[DFT-r2SCAN] Nb5Se4 [I4/m, no. 87], molybdenum incorporated on the niobium sublattice (MoNb) (7-fold site), 1/15 substitution: DOS within ~0.4 eV of EF = 0.551 states/eV per atom
[r²SCAN+SOC] SrLaCo (001) surface [Cmcm, no. 63], film 7.9 angstroms in thickness: calculated E_gap = 0.00 eV